DFT results

| Crystal | Space group | Case | Theory | Calculated band-gap energy [eV] | observed |
|---|---|---|---|---|---|
| orthorhombic H<sub>2</sub>Mg<sub>2</sub>SiO<sub>5</sub> | Imm2, no. 44 | +1% biaxial strain in the (001) plane | r2SCAN | 5.03 | - |
| rutile NiF2 | P42/mnm | +1.6% biaxial strain in the (001) plane | HSE06 | 5.94 | unstrained NiF2 (P42/mnm): band gap = 9.0 eV |
| rhombohedral Zn<sub>2</sub>HfSnO<sub>6</sub> | R3, no. 146 | - | HSE06@PBE | 4.27 | - |
| cubic PbTiO3 | Pm-3m | started as Pmmm | HSEsol | 2.65 | - |